First-principles data

Pt2Pd7 (space group P-62m), (10-10) slab, 19.7 Å slab; PBEsol; surface energy γ: 1.75 J m⁻²
YZr4Ru5 (space group P4/mmm), (110) slab, 9.2 Å slab; MACE-MPA-0 (machine-learned potential); surface energy γ: 1.75 J m⁻²
Hf5CoZn4 (space group P4/mmm), (110) slab, 9.1 Å slab; r2SCAN; surface energy γ: 1.89 J m⁻²
IrRh2Pt (space group R-3m), (11-20) slab, 4.1 Å slab; PBEsol; surface energy γ: 2.88 J m⁻²
TiVS3 (space group P21/m), (100) slab, 11.4 Å slab; MACE-MPA-0 (machine-learned potential); surface energy γ: 0.76 J m⁻²
LaFeSi2 (space group R-3m), (11-20) surface, 5.9 Å film; PBEsol (remark: doubtful); surface energy γ: 1.65 J m⁻²
Co3Al (space group Fm-3m), (110) surface, 4.0 Å film; HISS (remark: doubtful: it includes the strain energy of another functional's geometry); surface energy γ: 1.79 J m⁻²
SrAu2SiSe4 (space group I222), (010) slab, 15.4 Å slab; PET-OMat-S (machine-learned potential); surface energy γ: 0.28 J m⁻²
YAsTe (space group Pnma), (001) slab, 6.0 Å slab; HSE06 (remark: doubtful: it includes the strain energy of another functional's geometry); surface energy γ: 1.05 J m⁻²
Ga2Al3PAs4 (space group R3m), (11-20) surface, 6.0 Å film; SCAN+rVV10 (remark: doubtful: it includes the strain energy of another functional's geometry); surface energy γ: 0.98 J m⁻²
Co3PtNi2 (space group P3m1), (11-20) slab, 7.7 Å slab; EAM (force field); surface energy γ: 2.27 J m⁻²
Ba5Ca (space group P4/mmm), (101) surface, 13.7 Å film; PET-OMat-S (machine-learned potential); surface energy γ: 0.27 J m⁻²
CoCu2 (space group Fm-3m), (111) slab, 15.6 Å slab; PBEsol; surface energy γ: 1.21 J m⁻²
Cu2ZnBr4 (space group I-42m), (101) slab, 14.9 Å slab; HSE06; surface energy γ: 0.08 J m⁻²
MnFeAs (space group P-62m), (10-10) slab, 10.7 Å slab; r2SCAN; surface energy γ: 1.34 J m⁻²
Y5SiSe5 (space group C2/m), (100) slab, 6.1 Å slab; r2SCAN+SOC (remark: doubtful: it includes the strain energy of another functional's geometry); surface energy γ: 1.31 J m⁻²
BaPtAuBiSb (space group P21/m), (010) slab, 9.6 Å slab; r2SCAN+D3(BJ)+SOC (remark: doubtful: it includes the strain energy of another functional's geometry); surface energy γ: 0.81 J m⁻²
Sc3Zr2N4 (space group R-3m), (10-11) slab, 8.3 Å slab; HSE06 (remark: doubtful: it includes the strain energy of another functional's geometry); surface energy γ: 2.69 J m⁻²
Ir8Ni3 (space group C2/m), (100) slab, 8.1 Å slab; optB88-vdW (remark: doubtful: it includes the strain energy of another functional's geometry); surface energy γ: 3.34 J m⁻²
Mo2Al (space group P-3m1), (10-11) slab, 6.6 Å slab; r2SCAN; surface energy γ: 2.54 J m⁻²
MgHg2Se3 (space group Imm2), (100) surface, 10.8 Å film; LDA (remark: doubtful: it includes the strain energy of another functional's geometry); surface energy γ: 0.37 J m⁻²
LuCo2Ge2 (space group I4/mmm), (100) slab, 3.9 Å slab; r2SCAN+rVV10; surface energy γ: 2.04 J m⁻²
YScPd (space group P-62m), (10-10) slab, 18.3 Å slab; PBEsol; surface energy γ: 1.31 J m⁻²
LaYRuPd (space group F-43m), (110) slab, 7.4 Å slab; r2SCAN+SOC; surface energy γ: 1.13 J m⁻²